Computed values

V20PdSi4C7 (Cmm2), (021) surface | r2SCAN | surface energy γ: 2.49 J/m2
yavapaiite-type BaGe(PO$_4$)$_2$, (100) surface plane | r2SCAN | surface energy γ: 0.91 J/m2
K4HfO4 (P-1), (110) surface | r2SCAN | surface energy γ: 0.41 J/m2
Sc$_2$GaP (Cmcm, #63), (101) surface plane | r2SCAN | surface energy γ: 1.03 J/m2
Fe2CoAl4 (I4/mmm), (211) surface | r2SCAN | surface energy γ: 1.91 J/m2
Hf5FeSb2 (I4/mcm), (310) surface | r2SCAN | surface energy γ: 1.44 J/m2
YPd$_4$Si$_2$ (P4$_2$/mnm, #136), (221) surface plane | r2SCAN | surface energy γ: 1.54 J/m2
Hf15TcO32 (Cm), (10-1) surface | r2SCAN (remark: may be polar) | surface energy γ: 1.40 J/m2
SrSc$_{17}$B$_{36}$ (R$\bar{3}$m, #166), (11$\bar{2}$3) surface plane | r2SCAN (remark: perhaps lowered by a distortion) | surface energy γ: 2.47 J/m2
TiRh$_3$Zn$_2$ (P$\bar{3}$m1, #164), (10$\bar{1}$2) surface plane | r²SCAN+rVV10 | surface energy γ: 2.38 J/m2
Zn(NH$_3$)CO$_3$ (Pna2$_1$, #33), (010) surface plane | r²SCAN+rVV10 | surface energy γ: 0.44 J/m2
Th$_3$Ni$_3$As$_4$ (I$\bar{4}$3d, #220), (100) surface plane, spin-restricted | r2SCAN (remark: may be polar) | surface energy γ: 1.54 J/m2
Mg$_3$SeS$_2$ (Cc, #9), (010) surface plane | r2SCAN | surface energy γ: 0.60 J/m2
Hf2Sb3Te (Pnnm), (010) surface | r²SCAN+rVV10 | surface energy γ: 0.83 J/m2
BaRu4Sb12 (Im-3), (110) surface | r2SCAN | surface energy γ: 0.98 J/m2
Ca$_2$Rh$_3$Sn$_5$ (Cmc2$_1$, #36), (041) surface plane | r2SCAN | surface energy γ: 0.90 J/m2